Relaxed structures from a DFT study of the reaction In-O-H* + AlMe3 → In-O-AlMe2* + CH4 (next cycle's ligand exchange; following O-H* + InMe3 → O-InMe2* + CH4 and then O-InMe2* + H2O → O-InMe(OH)* + CH4 and then O-InMe(OH)* + H2O → O-In(OH)2* + CH4; the grafted In is bonded to one O and one OH of the surface) on α-cristobalite SiO2(101) with 4.9 single silanols per nm²

They can include metastable forms, forms that only their symmetry keeps from distorting, and reference structures, such as a clean host or a free molecule. Many lattices were held, and may come from another functional. Learned potentials proposed many of the starting structures, and made any amorphous part.

A slab (1 Al, 3 C, 26 H, 1 In, 66 O and 32 Si atoms), relaxed in r2SCAN+rVV10 with the first 40 atoms held:
129
Lattice="12.8567 0 0 -2.0524 12.6918 0 0 0 27.5" pbc="T T F"
H 7.08 2.814 6
H 3.353 5.987 6
H -0.375 9.16 6
H 8.755 12.333 6
H 1.73 0.184 6.474
H 10.859 3.357 6.474
H 7.132 6.53 6.474
H 3.405 9.703 6.474
O 5.86 1.102 7.332
O 2.133 4.275 7.332
O 11.262 7.448 7.332
O 7.535 10.621 7.332
Si 6.589 2.542 7.355
Si 2.862 5.715 7.355
Si -0.866 8.888 7.355
Si 8.264 12.061 7.355
Si 2.254 0.294 7.843
O 9.266 0.518 7.774
Si 11.383 3.467 7.843
O 5.539 3.691 7.774
Si 7.656 6.64 7.843
O 1.812 6.864 7.774
Si 3.929 9.813 7.843
O 10.942 10.037 7.774
O 0 2.816 7.898
O 9.129 5.989 7.898
O 5.402 9.162 7.898
O 1.675 12.335 7.898
Si 5.232 0.017 8.345
O 2.383 1.84 8.29
Si 1.505 3.19 8.345
O 11.512 5.013 8.29
Si 10.634 6.363 8.345
O 7.785 8.186 8.29
Si 6.907 9.536 8.345
O 4.058 11.358 8.29
O 7.806 2.577 8.414
O 4.078 5.75 8.414
O 0.351 8.923 8.414
O 9.48 12.096 8.414
Si 9.108 1.721 8.849
Si 1.653 8.067 8.846
O 10.408 2.677 8.867
Si 5.378 4.891 8.852
O 6.679 5.851 8.866
O 2.956 9.022 8.865
Si 10.776 11.235 8.851
O -0.776 12.189 8.866
O 5.246 0.653 9.831
O 1.493 3.828 9.832
O 10.677 7.011 9.819
O 6.93 10.181 9.827
O 8.934 1.138 10.348
O 5.197 4.306 10.347
O 1.485 7.465 10.333
O 10.537 10.627 10.326
O 9.246 5.315 11.211
Si 4.577 0.417 11.283
O 0.158 2.137 11.318
Si 0.898 3.578 11.314
Si 10.024 6.735 11.26
O 5.519 8.507 11.264
Si 6.302 9.923 11.282
O 1.751 11.696 11.262
O 8.98 7.922 11.605
O 3.603 1.641 11.655
O -0.144 4.758 11.704
O 5.282 11.118 11.664
Si 11.104 10.796 11.835
Si 9.475 1.346 11.862
Si 5.715 4.498 11.869
Si 1.984 7.712 11.851
O -0.289 10.136 11.947
O 10.926 0.697 12.088
O 7.192 3.881 12.076
O 3.447 7.065 12.106
O 9.59 2.907 12.249
O 5.85 6.071 12.235
O 2.135 9.273 12.202
O -1.612 12.355 12.214
Si 8.732 4.271 12.343
Si 4.991 7.426 12.35
O 5.778 0.429 12.388
Si 12.479 1.045 12.398
O 2.097 3.643 12.392
O 11.175 6.75 12.392
O 7.472 9.942 12.4
Si 1.212 10.609 12.359
Si 8.784 9.053 12.746
Si 5.07 12.317 12.719
O 8.408 0.584 12.826
Si 3.389 2.765 12.818
Si -0.328 5.946 12.79
O 0.93 6.96 12.814
O 10.075 10.02 12.829
O 4.694 3.738 12.857
O 8.924 4.958 13.813
O 1.291 11.195 13.827
O -0.229 1.61 13.905
O 5.197 8.065 13.854
H 0.665 1.776 14.234
H 9.788 4.83 14.225
H 6.115 8.068 14.169
O 8.403 8.338 14.165
O 4.76 11.69 14.226
O 3.047 2.132 14.251
O -0.558 5.337 14.277
H 8.782 7.464 14.322
H 5.379 11.036 14.573
H 3.724 1.614 14.773
H 4.091 8.999 14.94
H -0.063 5.762 14.989
H 0.669 8.028 15.338
In 2.613 11.406 15.329
H 5.686 1.061 15.503
O 3.667 9.542 15.634
O 4.801 0.718 15.656
H 1.83 6.75 15.72
C 1.276 7.599 16.143
H 0.601 7.207 16.913
Al 2.54 8.906 16.893
H 0.713 11.53 16.9
C 1.481 10.824 17.245
H 0.836 10.001 17.598
H 1.954 11.273 18.12
H 3.978 7.679 18.62
C 3.389 8.603 18.621
H 4.07 9.413 18.905
H 2.657 8.502 19.43

A slab (1 Al, 3 C, 26 H, 1 In, 66 O and 32 Si atoms), relaxed in r2SCAN+rVV10 with the first 40 atoms held:
129
Lattice="12.8567 0 0 -2.0524 12.6918 0 0 0 27.5" pbc="T T F"
H 7.08 2.814 6
H 3.353 5.987 6
H -0.375 9.16 6
H 8.755 12.333 6
H 1.73 0.184 6.474
H 10.859 3.357 6.474
H 7.132 6.53 6.474
H 3.405 9.703 6.474
O 5.86 1.102 7.332
O 2.133 4.275 7.332
O 11.262 7.448 7.332
O 7.535 10.621 7.332
Si 6.589 2.542 7.355
Si 2.862 5.715 7.355
Si -0.866 8.888 7.355
Si 8.264 12.061 7.355
Si 2.254 0.294 7.843
O 9.266 0.518 7.774
Si 11.383 3.467 7.843
O 5.539 3.691 7.774
Si 7.656 6.64 7.843
O 1.812 6.864 7.774
Si 3.929 9.813 7.843
O 10.942 10.037 7.774
O 0 2.816 7.898
O 9.129 5.989 7.898
O 5.402 9.162 7.898
O 1.675 12.335 7.898
Si 5.232 0.017 8.345
O 2.383 1.84 8.29
Si 1.505 3.19 8.345
O 11.512 5.013 8.29
Si 10.634 6.363 8.345
O 7.785 8.186 8.29
Si 6.907 9.536 8.345
O 4.058 11.358 8.29
O 7.806 2.577 8.414
O 4.078 5.75 8.414
O 0.351 8.923 8.414
O 9.48 12.096 8.414
Si 9.11 1.721 8.849
O 10.408 2.68 8.866
Si 5.379 4.892 8.853
O 6.679 5.852 8.865
Si 1.651 8.065 8.852
O 2.956 9.019 8.866
Si 10.777 11.236 8.852
O -0.775 12.19 8.867
O 5.229 0.651 9.832
O 1.527 3.839 9.82
O 10.663 7.017 9.818
O 6.914 10.174 9.831
O 5.204 4.306 10.349
O 1.463 7.471 10.343
O 10.537 10.646 10.334
O 8.956 1.138 10.351
O 9.188 5.36 11.215
Si 4.56 0.422 11.286
O 0.126 2.15 11.253
Si 0.879 3.585 11.273
Si 9.986 6.769 11.254
O 5.463 8.539 11.286
Si 6.269 9.943 11.286
O 1.756 11.687 11.287
O 3.57 1.641 11.647
O -0.165 4.777 11.606
O 8.966 7.975 11.592
O 5.269 11.161 11.653
Si 11.085 10.826 11.849
Si 9.467 1.385 11.87
Si 5.686 4.517 11.882
Si 1.933 7.69 11.878
O -0.312 10.168 11.985
O 7.162 3.912 12.137
O 3.404 7.06 12.129
O 10.92 0.76 12.158
O 9.568 2.954 12.222
O 5.809 6.094 12.234
O 2.077 9.249 12.25
O -1.629 12.389 12.225
O 5.766 0.47 12.383
Si 12.487 1.093 12.387
O 2.042 3.639 12.391
Si 8.707 4.312 12.359
O 11.139 6.772 12.388
Si 4.944 7.444 12.366
O 7.435 9.965 12.408
Si 1.198 10.615 12.394
Si -0.393 5.911 12.742
Si 8.757 9.09 12.748
Si 5.058 12.356 12.715
O 8.393 0.628 12.825
Si 3.349 2.77 12.805
O 4.645 3.753 12.847
O 0.882 6.902 12.824
O 10.04 10.066 12.836
O 8.945 4.984 13.826
O -0.107 1.731 13.859
O 5.153 8.074 13.872
O 1.3 11.215 13.853
H 9.859 4.949 14.148
H 0.816 1.722 14.165
O 2.996 2.134 14.236
O -0.767 5.216 14.169
H 6.072 8.076 14.184
O 8.382 8.367 14.162
O 4.749 11.734 14.22
H -0.264 4.441 14.44
H 8.801 7.52 14.353
H 5.354 11.073 14.577
H 3.69 1.63 14.764
H 4.103 9.075 14.993
H 5.657 1.153 15.446
H 0.838 8.078 15.416
In 2.617 11.465 15.359
O 4.779 0.794 15.609
O 3.754 9.648 15.704
H 1.954 6.81 15.886
C 1.416 7.689 16.263
H 0.683 11.569 16.918
H 0.696 7.318 17.001
Al 2.649 9.014 16.993
C 1.507 10.938 17.279
H 0.939 10.079 17.671
H 1.959 11.453 18.128
C 3.516 8.857 18.73
H 4.191 7.993 18.762
H 4.119 9.736 18.982
H 2.796 8.717 19.543

A slab (17 H, 1 In, 66 O and 32 Si atoms), relaxed in r2SCAN+rVV10 with the first 40 atoms held:
116
Lattice="12.8567 0 0 -2.0524 12.6918 0 0 0 27.5" pbc="T T F"
H 7.08 2.814 6
H 3.353 5.987 6
H -0.375 9.16 6
H 8.755 12.333 6
H 1.73 0.184 6.474
H 10.859 3.357 6.474
H 7.132 6.53 6.474
H 3.405 9.703 6.474
O 5.86 1.102 7.332
O 2.133 4.275 7.332
O 11.262 7.448 7.332
O 7.535 10.621 7.332
Si 6.589 2.542 7.355
Si 2.862 5.715 7.355
Si -0.866 8.888 7.355
Si 8.264 12.061 7.355
Si 2.254 0.294 7.843
O 9.266 0.518 7.774
Si 11.383 3.467 7.843
O 5.539 3.691 7.774
Si 7.656 6.64 7.843
O 1.812 6.864 7.774
Si 3.929 9.813 7.843
O 10.942 10.037 7.774
O 0 2.816 7.898
O 9.129 5.989 7.898
O 5.402 9.162 7.898
O 1.675 12.335 7.898
Si 5.232 0.017 8.345
O 2.383 1.84 8.29
Si 1.505 3.19 8.345
O 11.512 5.013 8.29
Si 10.634 6.363 8.345
O 7.785 8.186 8.29
Si 6.907 9.536 8.345
O 4.058 11.358 8.29
O 7.806 2.577 8.414
O 4.078 5.75 8.414
O 0.351 8.923 8.414
O 9.48 12.096 8.414
Si 9.11 1.722 8.849
Si 1.646 8.064 8.849
Si 10.775 11.237 8.847
O 10.409 2.677 8.867
Si 5.377 4.896 8.862
O 6.685 5.845 8.865
O 2.955 9.015 8.868
O -0.774 12.188 8.867
O 5.256 0.628 9.849
O 1.546 3.825 9.826
O 10.65 7.006 9.825
O 6.981 10.144 9.834
O 1.41 7.47 10.332
O 10.516 10.657 10.326
O 8.94 1.143 10.351
O 5.182 4.378 10.383
O 0.112 2.13 11.222
O 9.224 5.321 11.24
O 5.521 8.444 11.224
O 1.734 11.638 11.222
Si 4.576 0.352 11.29
Si 0.892 3.55 11.27
Si 10 6.745 11.275
Si 6.321 9.847 11.267
O -0.14 4.744 11.615
O 8.975 7.938 11.641
O 5.296 11.072 11.561
O 3.616 1.577 11.691
Si 11.063 10.834 11.837
Si 9.439 1.359 11.877
Si 5.655 4.558 11.927
Si 1.911 7.664 11.857
O -0.343 10.146 11.947
O 3.384 7.029 12.035
O 10.904 0.749 12.145
O 7.133 3.942 12.127
O 2.052 9.224 12.247
O -1.626 12.394 12.224
O 9.504 2.914 12.282
Si 1.163 10.585 12.337
O 5.752 0.286 12.432
Si 12.469 1.087 12.367
O 2.044 3.555 12.401
Si 8.68 4.302 12.383
O 5.745 6.107 12.4
O 11.172 6.745 12.386
Si 4.892 7.483 12.381
O 7.434 9.877 12.437
Si 5.096 12.216 12.662
O 8.376 0.544 12.806
Si 3.368 2.721 12.824
Si -0.376 5.874 12.753
O 0.894 6.875 12.839
Si 8.796 9.059 12.804
O 10.025 10.103 12.832
O 4.636 3.727 12.864
O -0.137 1.757 13.831
O 5.034 8.336 13.757
O 1.264 11.231 13.789
O 8.864 4.979 13.851
O 4.875 11.42 14.124
H 0.771 1.705 14.167
H 9.772 5.076 14.171
O -0.718 5.163 14.178
H 5.292 10.539 14.173
O 3.015 2.093 14.266
H -0.375 4.272 14.318
O 8.701 8.398 14.273
H 8.249 7.551 14.356
H 4.33 8.475 14.427
H 3.65 1.542 14.78
In 2.831 11.302 15.034
O 3.423 9.467 15.647
O 4.663 0.472 15.746
H 2.721 8.97 16.08
H 5.407 0.83 16.238

A slab (1 Al, 2 C, 22 H, 1 In, 66 O and 32 Si atoms), relaxed in r2SCAN+rVV10 with the first 40 atoms held:
124
Lattice="12.8567 0 0 -2.0524 12.6918 0 0 0 27.5" pbc="T T F"
H 7.08 2.814 6
H 3.353 5.987 6
H -0.375 9.16 6
H 8.755 12.333 6
H 1.73 0.184 6.474
H 10.859 3.357 6.474
H 7.132 6.53 6.474
H 3.405 9.703 6.474
O 5.86 1.102 7.332
O 2.133 4.275 7.332
O 11.262 7.448 7.332
O 7.535 10.621 7.332
Si 6.589 2.542 7.355
Si 2.862 5.715 7.355
Si -0.866 8.888 7.355
Si 8.264 12.061 7.355
Si 2.254 0.294 7.843
O 9.266 0.518 7.774
Si 11.383 3.467 7.843
O 5.539 3.691 7.774
Si 7.656 6.64 7.843
O 1.812 6.864 7.774
Si 3.929 9.813 7.843
O 10.942 10.037 7.774
O 0 2.816 7.898
O 9.129 5.989 7.898
O 5.402 9.162 7.898
O 1.675 12.335 7.898
Si 5.232 0.017 8.345
O 2.383 1.84 8.29
Si 1.505 3.19 8.345
O 11.512 5.013 8.29
Si 10.634 6.363 8.345
O 7.785 8.186 8.29
Si 6.907 9.536 8.345
O 4.058 11.358 8.29
O 7.806 2.577 8.414
O 4.078 5.75 8.414
O 0.351 8.923 8.414
O 9.48 12.096 8.414
Si 1.652 8.064 8.845
Si 9.111 1.721 8.851
O 10.408 2.681 8.862
Si 5.379 4.893 8.852
O 6.677 5.854 8.866
O 2.955 9.02 8.868
Si 10.776 11.236 8.857
O -0.774 12.188 8.867
O 5.222 0.638 9.839
O 1.533 3.835 9.824
O 10.66 7.03 9.812
O 6.905 10.163 9.827
O 1.482 7.434 10.323
O 10.54 10.658 10.348
O 8.958 1.156 10.354
O 5.194 4.337 10.359
O 9.134 5.404 11.19
Si 9.956 6.796 11.238
Si 4.568 0.45 11.305
O 0.124 2.151 11.252
Si 0.874 3.586 11.273
Si 6.244 10.044 11.285
O 1.703 11.743 11.348
O 5.408 8.644 11.379
O 3.593 1.697 11.635
O -0.173 4.781 11.591
O 8.949 8.015 11.565
O 5.292 11.304 11.562
Si 9.437 1.431 11.88
Si 5.667 4.564 11.891
Si 1.904 7.697 11.859
Si 11.057 10.841 11.876
O -0.339 10.189 12.038
O 10.894 0.805 12.171
O 9.559 3.011 12.197
O 7.136 3.962 12.157
O 5.788 6.155 12.233
O 3.375 7.085 12.194
O 2.061 9.265 12.159
Si 8.686 4.356 12.35
O -1.669 12.403 12.258
O 5.739 0.483 12.426
Si 12.458 1.117 12.396
O 2.022 3.643 12.411
O 11.102 6.769 12.379
Si 4.909 7.488 12.375
O 7.429 10.039 12.381
Si 1.182 10.613 12.405
Si -0.424 5.914 12.722
Si 8.712 9.122 12.725
O 8.355 0.725 12.837
Si 3.354 2.801 12.807
O 0.829 6.935 12.792
Si 5.069 12.373 12.779
O 4.611 3.831 12.863
O 10.016 10.066 12.857
O 8.929 5.054 13.805
O -0.125 1.782 13.858
O 5.17 8.088 13.943
O 1.348 11.078 13.918
H 9.837 5.007 14.141
H 6.122 8.291 14.097
O 8.244 8.365 14.1
H 0.794 1.754 14.167
O 3.016 2.138 14.236
O -0.769 5.217 14.154
O 4.872 11.639 14.177
H 8.616 7.493 14.282
H -0.319 4.392 14.37
H 3.644 1.601 14.784
H 2.928 6.006 14.952
H 1.865 7.408 14.983
In 3.009 11.534 14.958
C 2.716 6.94 15.485
Al 4.262 8.093 15.666
O 4.517 0.558 15.894
O 3.718 9.808 16.055
H 2.367 6.661 16.487
H 3.855 0.419 16.578
H 4.42 10.174 16.608
H 6.242 6.805 16.671
H 6.626 8.518 16.656
C 5.811 7.802 16.822
H 5.55 7.861 17.885

A slab (1 Al, 2 C, 22 H, 1 In, 66 O and 32 Si atoms), relaxed in r2SCAN+rVV10 with the first 40 atoms held:
124
Lattice="12.8567 0 0 -2.0524 12.6918 0 0 0 27.5" pbc="T T F"
H 7.08 2.814 6
H 3.353 5.987 6
H -0.375 9.16 6
H 8.755 12.333 6
H 1.73 0.184 6.474
H 10.859 3.357 6.474
H 7.132 6.53 6.474
H 3.405 9.703 6.474
O 5.86 1.102 7.332
O 2.133 4.275 7.332
O 11.262 7.448 7.332
O 7.535 10.621 7.332
Si 6.589 2.542 7.355
Si 2.862 5.715 7.355
Si -0.866 8.888 7.355
Si 8.264 12.061 7.355
Si 2.254 0.294 7.843
O 9.266 0.518 7.774
Si 11.383 3.467 7.843
O 5.539 3.691 7.774
Si 7.656 6.64 7.843
O 1.812 6.864 7.774
Si 3.929 9.813 7.843
O 10.942 10.037 7.774
O 0 2.816 7.898
O 9.129 5.989 7.898
O 5.402 9.162 7.898
O 1.675 12.335 7.898
Si 5.232 0.017 8.345
O 2.383 1.84 8.29
Si 1.505 3.19 8.345
O 11.512 5.013 8.29
Si 10.634 6.363 8.345
O 7.785 8.186 8.29
Si 6.907 9.536 8.345
O 4.058 11.358 8.29
O 7.806 2.577 8.414
O 4.078 5.75 8.414
O 0.351 8.923 8.414
O 9.48 12.096 8.414
Si 9.103 1.72 8.846
O 10.409 2.67 8.867
Si 5.378 4.894 8.86
O 6.683 5.845 8.867
Si 1.648 8.068 8.858
O 2.959 9.014 8.867
Si 10.778 11.241 8.851
O -0.772 12.192 8.867
O 5.334 0.653 9.818
O 1.552 3.79 9.847
O 10.642 6.993 9.832
O 6.939 10.139 9.842
O 8.875 1.129 10.332
O 5.171 4.35 10.372
O 1.413 7.533 10.365
O 10.543 10.697 10.351
O 1.813 11.588 11.104
Si 4.62 0.318 11.213
O 0.05 2.143 11.244
Si 0.892 3.525 11.293
O 9.229 5.307 11.264
Si 10.004 6.731 11.291
O 5.55 8.411 11.276
Si 6.313 9.836 11.294
O 3.574 1.514 11.51
O 5.267 11.034 11.634
O -0.074 4.76 11.65
O 8.989 7.93 11.667
Si 9.399 1.324 11.848
Si 5.656 4.503 11.915
Si 1.91 7.714 11.898
Si 11.075 10.87 11.869
O 10.857 0.664 12.028
O -0.306 10.24 11.988
O 7.137 3.898 12.101
O 3.376 7.064 12.052
O 9.515 2.877 12.253
O 2.043 9.266 12.343
Si 1.217 10.663 12.321
O -1.657 12.427 12.316
O 5.748 0.329 12.388
Si 12.377 1.093 12.363
O 2.051 3.441 12.433
Si 8.683 4.262 12.385
O 5.705 6.038 12.409
O 11.185 6.728 12.391
Si 4.9 7.446 12.421
O 7.462 9.894 12.427
Si 3.401 2.602 12.689
Si 5.057 12.219 12.699
O 8.358 0.527 12.809
O 4.64 3.613 12.826
Si -0.353 5.885 12.785
Si 8.809 9.068 12.816
O 10.062 10.085 12.844
O 0.891 6.914 12.869
O 1.379 11.525 13.668
H 3.179 0.675 13.801
O 12.518 1.857 13.792
O 5.077 8.207 13.835
O 8.832 4.899 13.866
O 3.26 1.638 14.042
H 9.724 5.056 14.203
O -0.678 5.16 14.203
O 4.772 11.515 14.182
H -0.397 4.242 14.301
O 8.702 8.447 14.301
H 4.33 8.492 14.415
H 5.242 10.682 14.351
H 8.019 7.793 14.473
H 0.011 1.395 14.566
In 2.742 11.36 15.228
O 3.329 9.441 15.454
H 1.195 0.304 15.789
Al 3.411 1.622 16.015
H 5.073 3.584 15.977
H 3.421 4.202 16.034
O 4.541 0.314 16.221
H 2.999 8.995 16.239
H 0.86 1.995 16.27
C 1.536 1.141 16.418
C 4.083 3.413 16.414
H 1.379 0.815 17.452
H 4.18 3.579 17.493

A slab (1 Al, 2 C, 22 H, 1 In, 66 O and 32 Si atoms), relaxed in r2SCAN+rVV10 with the first 40 atoms held:
124
Lattice="12.8567 0 0 -2.0524 12.6918 0 0 0 27.5" pbc="T T F"
H 7.08 2.814 6
H 3.353 5.987 6
H -0.375 9.16 6
H 8.755 12.333 6
H 1.73 0.184 6.474
H 10.859 3.357 6.474
H 7.132 6.53 6.474
H 3.405 9.703 6.474
O 5.86 1.102 7.332
O 2.133 4.275 7.332
O 11.262 7.448 7.332
O 7.535 10.621 7.332
Si 6.589 2.542 7.355
Si 2.862 5.715 7.355
Si -0.866 8.888 7.355
Si 8.264 12.061 7.355
Si 2.254 0.294 7.843
O 9.266 0.518 7.774
Si 11.383 3.467 7.843
O 5.539 3.691 7.774
Si 7.656 6.64 7.843
O 1.812 6.864 7.774
Si 3.929 9.813 7.843
O 10.942 10.037 7.774
O 0 2.816 7.898
O 9.129 5.989 7.898
O 5.402 9.162 7.898
O 1.675 12.335 7.898
Si 5.232 0.017 8.345
O 2.383 1.84 8.29
Si 1.505 3.19 8.345
O 11.512 5.013 8.29
Si 10.634 6.363 8.345
O 7.785 8.186 8.29
Si 6.907 9.536 8.345
O 4.058 11.358 8.29
O 7.806 2.577 8.414
O 4.078 5.75 8.414
O 0.351 8.923 8.414
O 9.48 12.096 8.414
Si 9.103 1.72 8.846
O 10.409 2.67 8.867
Si 5.377 4.894 8.861
O 6.683 5.844 8.866
Si 1.647 8.068 8.858
O 2.959 9.013 8.867
Si 10.777 11.241 8.851
O -0.772 12.191 8.866
O 5.334 0.654 9.818
O 1.552 3.788 9.848
O 10.639 6.991 9.833
O 6.942 10.142 9.84
O 8.876 1.13 10.332
O 5.17 4.354 10.375
O 1.413 7.533 10.365
O 10.542 10.698 10.351
O 1.812 11.588 11.101
Si 4.62 0.317 11.212
O 0.048 2.142 11.247
Si 0.892 3.524 11.294
O 9.232 5.304 11.272
Si 10.005 6.73 11.295
O 5.558 8.407 11.269
Si 6.315 9.836 11.29
O 3.575 1.514 11.511
O -0.074 4.759 11.65
O 5.264 11.03 11.628
O 8.989 7.928 11.672
Si 9.397 1.321 11.85
Si 5.654 4.504 11.919
Si 1.91 7.715 11.899
Si 11.075 10.87 11.869
O 10.855 0.663 12.031
O -0.307 10.24 11.987
O 7.135 3.899 12.101
O 3.379 7.069 12.05
O 9.51 2.874 12.258
O 2.043 9.267 12.344
Si 1.216 10.664 12.319
O -1.659 12.426 12.317
O 5.748 0.326 12.387
Si 12.376 1.092 12.365
O 2.05 3.438 12.435
Si 8.68 4.259 12.39
O 5.702 6.039 12.416
O 11.188 6.728 12.393
Si 4.902 7.449 12.417
O 7.462 9.897 12.424
Si 3.4 2.599 12.693
Si 5.055 12.212 12.696
O 8.356 0.52 12.808
O 4.638 3.612 12.829
Si -0.35 5.884 12.786
Si 8.807 9.07 12.817
O 10.063 10.083 12.845
O 0.895 6.912 12.869
O 1.38 11.526 13.666
H 3.183 0.668 13.797
O 12.52 1.854 13.795
O 5.079 8.231 13.822
O 8.824 4.893 13.872
O 3.257 1.631 14.042
H 9.713 5.058 14.211
O -0.673 5.158 14.204
O 4.77 11.496 14.174
H -0.395 4.238 14.298
O 8.692 8.455 14.304
H 5.227 10.651 14.321
H 4.328 8.487 14.411
H 7.978 7.837 14.486
H -0.002 1.383 14.57
In 2.742 11.346 15.226
O 3.309 9.421 15.447
H 1.198 0.252 15.745
Al 3.397 1.593 16.016
H 3.387 4.169 15.992
H 5.045 3.569 16.091
O 4.553 0.306 16.212
H 0.842 1.917 16.299
H 3.013 8.992 16.256
C 1.531 1.067 16.408
C 4.022 3.394 16.442
H 1.383 0.695 17.428
H 4.02 3.58 17.522
